Calculated properties

With r2SCAN ΔSCF on r2SCAN+rVV10 geometries, we obtain for a surface Al atom (bonded to 3 O, and to F of the adsorbate; 0.3 Å above the adsorbate-free surface's top heavy atom) beside reacted CF3COOH (split into C2F3O2 (on Al) and H (on O)) on bare alpha-Al2O3 (0001) (adsorbate coverage of 0.73 per nm²) (remark: its lab check passed, but had no case like this; its calibration, in a metal, may not carry over; other products may be lower) a core-level Al 2p3/2 binding energy (from the vacuum level of the adsorbate-free surface, calibrated to one measured line) of 79.09 eV.

Calculations on the gas-phase silylation reaction NbCl5 + SiHCl3 → Nb(SiCl3)Cl4 + HCl with ωB97M-V//ωB97X-D3(BJ) (remark: not checked against measurements) yield an activation enthalpy at 298 K (from separated reactants, singlet path) of 133.0 kJ/mol.

With DD-r2SCAN, we obtain for Hg on Ga's site in wurtzite GaN (P63mc) (net spin 2 μB at charge +1 and 1 μB at charge 0) (remark: such barriers missed their lab check, and real ones can be far lower) a Marcus capture barrier (hole capture at charge 0) of 0.00 eV.

With r2SCAN+rVV10, we obtain for an N atom (in a molecule with no bond to the surface; bonded to 2 C and Si; accepting an H bond from O) of intact adsorbed SiMe2(NMe2)2 on α-cristobalite SiO2(101) with 4.9 single silanols per nm² (coverage 0.61 per nm²) a bond length N-C of 1.47 Å, a bond length N-Si of 1.79 Å, a hydrogen-bond length from H to its acceptor (accepted from O) of 1.45 Å and a height above the adsorbate-free surface's top heavy atom of 2.0 Å.

Calculations on an isolated Cl⁰–Ar⁰ atom pair (lowest electronic state found, head-on collision, vs. center-of-mass energy) with scalar-relativistic r2SCAN (remark: not checked against measurements) yield a distance of closest approach (at 1000 eV) of 0.4473 Å and a distance of closest approach (at 3000 eV) of 0.2864 Å.

Calculations on titanium(III) nitride (TiN) (Fm-3m, #225) (fully relaxed (001)[110] shear deformation) with PBEsol (remark: not checked against measurements) yield an engineering shear strain at the peak stress of 28 %.

Calculations on isolated W atom on a suspended pristine 1H-WSe2 monolayer with RPBE on r2SCAN+rVV10 geometries (remark: the same calculation in r2SCAN+rVV10 missed its lab check) yield an energy relative to the free atom (at the transition state for passing through) of -0.23 eV.

With optB86b-vdW on r2SCAN geometries, we obtain for vacancy-mediated Co diffusion in tungsten hemicarbide (W2C) (P-31m, #162) (on the W sublattice, in a pair with one W vacancy) (remark: the same calculation in r2SCAN missed its lab check; a lower path may be missing) an activation energy of diffusion at a fixed vacancy concentration of 2.37 eV.